Calculated properties

third transition state in the aqueous cleavage of the B-N bond of B(NH2)2-NHB(NH2)2 (a cluster model of boron nitride) by H3PO4, 3 further explicit waters, etchant at 1 mol/L, associative path; at this point: H transfer
functional: ωB97M-V/SMD//B3LYP-D4
WBI of the B–N bond to the leaving group: 0.70
intrinsic atomic orbital partial charge on the central boron atom: 0.79 e
net atomic charge of the leaving N from IAO population analysis: -0.70 e